Simulation summary

compound, symmetry, case, functional, remark, γ_surf [J m⁻²]
NaOsO3, Pnma, "(100) surface, 8.0 Å film", r2SCAN+rVV10, doubtful: it includes the strain energy of another functional's geometry, 1.57
NiCuAl2, "Fm-3m, #225", "(110) surface, 6.2 Å film", r2SCAN+rVV10, -, 1.68
Mg2Pb2Se3Te, "P1, #1", "(010) surface, 10.4 Å film", HSE06, doubtful: the cell's symmetry or starting geometry may have kept it from a lower structure, 0.38
Ta4WRu, "P4/mmm, #123", "(110) surface, 4.5 Å film", optB88-vdW, doubtful: it includes the strain energy of another functional's geometry, 2.98
ScZr5Ru4, "P4/mmm, #123", "(110) surface, 9.2 Å film", r2SCAN+rVV10, -, 2.10
SrTeO4, P2/c, "(001) surface, 10.6 Å film", HSE06, -, 0.63
ZrTi2VN4, "R-3m, #166", "(11-20) surface, 7.5 Å film", HISS, doubtful: it includes the strain energy of another functional's geometry, 2.61
La4Zn3Ga, "R-3m, #166", "(11-20) surface, 13.1 Å film", HSE06, doubtful: it includes the strain energy of another functional's geometry, 0.82
SrAuAs, "P63/mmc, #194", "(11-20) surface, 11.1 Å film", LDA, doubtful: it includes the strain energy of another functional's geometry, 1.08
K2TeSe3, "P21/c, #14", "(001) surface, 12.5 Å film", r2SCAN, -, 0.13
CsClF6, "R-3, #148", "(11-20) surface, 11.8 Å film", PBEsol, -, 0.06
SrPbSe2, P4/mmm, "(110) surface, 15.4 Å film", vdW-DF3-opt2, doubtful: it includes the strain energy of another functional's geometry, 0.33
Ca2Ir2Al3, "C2/m, #12", "(001) surface, 12.8 Å film", HSE06, doubtful: it includes the strain energy of another functional's geometry, 1.28
CuAl2-type AgIn2, -, "(100) surface, 6.8 Å film", PBEsol, -, 0.69
GaAl3N3As, "P3m1, #156", "(11-20) surface, 4.9 Å film", r2SCAN+D3(BJ)-ATM, -, 1.18
LiNbOsSn, "F-43m, #216", "(110) surface, 6.7 Å film", rev-vdW-DF2, doubtful: it includes the strain energy of another functional's geometry, 2.00